Computed values

formula	space group	functional	remark	result
Gd3Nb4O3	Cm	r²SCAN	the magnetic order is undecided	largest atomic moment 7.65 μB; magnetisation 0.40 T; size of the spin polarisation at Fermi level 3 %; lead of parallel spins over the best other order -5 meV per magnetic atom
CsCuFe2Se4	Pma2	r²SCAN	-	largest atomic moment 3.42 μB; magnetisation 0.00 T; lead of parallel spins over the best other order -387 meV per magnetic atom